Formula; Space group; System; Functional; ¹⁴N isotropic hyperfine coupling constant [MHz]; ¹⁴N anisotropic hyperfine constant b (A∥ = a + 2b) [MHz]; ¹⁴N nuclear quadrupole coupling constant [MHz]; ηQ; Spin-up minus spin-down electron count in the atom's Voronoi cell [electrons]
beta-Si3N4; P63/m; interstitial Fe, charge 0, spin 1, about S6 symmetry, nucleus: N with 3 Si at 1.73 Å, 4.44 Å from the atom with the most spin, mean of 6 alike; hybrid DFT (HSE06); -0.54; 0.06; -2.39; 0.03; -0.001